ZrTi2N4 in C2/c by r²SCAN => volume 11.6 Å³ per atom
Pd2HfO5 in R-3m by r²SCAN => volume 12.1 Å³ per atom